C-type scandium(III) oxide, interstitial hydrogen paired with fluorine replacing oxygen (Hᵢ–F_O), charge state -1, C1 symmetry | HSE06 at r2SCAN's lattice | shortest H–Sc bond length at the defect (80-site supercell, single k-point): 1.954 angstrom | shortest F–Sc bond length at the defect (80-site supercell, single k-point): 2.182 angstrom